DFT results

With r2SCAN meta-GGA, we obtain for Al at a Σ = 5 (001) twist boundary in bcc Mo (lowest-energy site, one solute atom per 0.99 nm²) a nearest Mo neighbour distance from the Al solute of 2.56 Å and a volume of the Voronoi polyhedron around the Al solute of 15.7 Å³.